At the rev-vdW-DF2 on r²SCAN+rVV10 geometries level, one Br atom on free-standing graphene with a single C vacancy (remark: r2SCAN+rVV10 missed the one such barrier measured; partly strain, at r2SCAN+rVV10's lattice constant) shows a transition-state energy for passing through, relative to an adatom on the pristine sheet of 3.71 eV.
According to rev-vdW-DF2 on r²SCAN+rVV10 geometries, single Bi atom on S-deficient freestanding monolayer 1T-ZrS2, with a closest pair of S atoms removed from the top and bottom surfaces (remark: the same calculation in r2SCAN+rVV10 missed its lab check; may not be converged; the empty opening is metastable) has an energy at the most stable site relative to an adatom on the pristine sheet of -2.56 eV and an energy of the penetration transition state referenced to the adatom on the pristine sheet of -0.91 eV.